Computed values

With DFT-r2SCAN, we obtain for the (101) surface of Cr5B3 (space group I4/mcm) (ending in half a plane of B over Cr, B and Cr) a work function Φ of 4.62 eV. Experimentally, Cr5B3 (I4/mcm) has a work function of 2.74 eV (298 K). Calculations on the (011) surface of Pr2Ni2Sn (space group Immm) (ending in PrNi over Sn) with DFT-r2SCAN yield a work function Φ of 2.55 eV. With DFT-r2SCAN, we obtain for the (110) CaF2-type platinum dialuminide surface (terminated by PtAl$_2$ over PtAl$_2$) a work function Φ of 4.58 eV. With DFT-r2SCAN, we obtain for the (101) surface of Ta5GeB2 (space group I4/mcm) (ending in Ta over Ge) a work function Φ of 3.66 eV. With DFT-r2SCAN, we obtain for the (10$\bar{1}$0) HfRhGa surface (space group No. 189) (terminated by a half-occupied layer of Ga over Rh) a work function Φ of 4.31 eV. With DFT-r2SCAN, we obtain for the (0001) NbMnGe surface (space group No. 189) (terminated by Nb$_3$Ge over Mn$_3$Ge$_2$) a work function Φ of 3.85 eV. Calculations on the (011) Hf$_2$ZrPtAu$_2$Al$_3$ surface (space group No. 38) (terminated by Hf over Au) with DFT-r2SCAN yield a work function Φ of 3.69 eV. Calculations on the (10$\bar{1}$1) Ti$_2$AlN MAX phase surface (terminated by a half-occupied layer of N over Al) with DFT-r2SCAN yield a work function Φ of 4.16 eV. Calculations on the (010) surface of CrB-type LaGa (space group Cmcm) (ending in La over Ga) with DFT-r2SCAN yield a work function Φ of 2.50 eV. Calculations on the (10$\bar{1}$) AuRuTe$_4$ surface (space group No. 10) (terminated by Te over Ru) with r²SCAN+rVV10 yield a work function Φ of 4.98 eV. With DFT-r2SCAN, we obtain for the (001) Sc$_2$Mg$_2$AgAu$_2$Zn surface (space group No. 115) (terminated by AuZn over ScMg) a work function Φ of 4.27 eV. Calculations on the (100) surface of Mn2Co21B6 (space group Fm-3m) (ending in half a plane of Mn over B) with DFT-r2SCAN yield a work function Φ of 4.26 eV. Calculations on the (100) L10 VRh surface (terminated by Rh over V) with DFT-r2SCAN yield a work function Φ of 4.13 eV. Calculations on the (100) surface of C15 LaMg2 (space group Fd-3m) (ending in 2 Mg over La) with DFT-r2SCAN yield a work function Φ of 3.45 eV. Calculations on the (110) L12 Cu$_3$Ag surface (space group No. 221) (terminated by a half-occupied layer of Cu over CuAg) with DFT-r2SCAN yield a work function Φ of 4.45 eV. Calculations on the (100) α-diniobium carbide surface (space group No. 62) (terminated by Nb over C) with DFT-r2SCAN yield a work function Φ of 3.35 eV. With DFT-r2SCAN, we obtain for the (10$\bar{1}$0) Nb$_5$N$_6$ surface (space group No. 193) (terminated by NbN$_2$ over Nb$_2$N$_2$) a work function Φ of 3.77 eV. Calculations on the (101) surface of Sr2Pt3AuSi4 (space group P-4m2) (ending in half a plane of Sr over PtSi) with DFT-r2SCAN yield a work function Φ of 2.92 eV. Calculations on the (001) Bi$_2$FeO$_6$ surface (space group No. 136) (terminated by FeO$_2$ over BiO$_2$) with DFT-r2SCAN yield a work function Φ of 6.67 eV. Calculations on the (110) surface of Ti5GeSb2 (space group I4/mcm) (ending in 2 Ti over Sb) with DFT-r2SCAN yield a work function Φ of 3.87 eV. Calculations on the (010) K$_2$SnBi surface (space group No. 57) (terminated by K over Bi) with r²SCAN+rVV10 yield a work function Φ of 1.69 eV. Calculations on the (001) surface of Ta3W (space group P4/mmm) (ending in TaW over 2 Ta) with DFT-r2SCAN yield a work function Φ of 3.87 eV. With DFT-r2SCAN, we obtain for the (101) LaPtGe surface (space group No. 109) (terminated by a half-occupied layer of La over La and Ge) a work function Φ of 2.26 eV. With DFT-r2SCAN, we obtain for the (010) Ho$_3$CrB$_7$ surface (space group No. 63) (terminated by 2 B over Ho) a work function Φ of 3.32 eV.